Simulation summary

Q: What does GGA-PBE give for GaScInN3 [P3m1]?
A: The bulk modulus B0 is 185 GPa.

Q: What does GGA-PBE give for potassium chloride (KCl)?
A: The bulk modulus B0 is 16 GPa.
Experiment gives it a bulk modulus of 17.4 GPa (rocksalt, 293 K).

Q: What does r²SCAN give for tetragonal Si4C3Ge [P-4m2]?
A: The bulk modulus B0 is 169 GPa.

Task: estimate the GGA-PBE result for cubic MnFe3 [Pm-3m] (remark: doubtful).
Answer: bulk modulus B0 284 GPa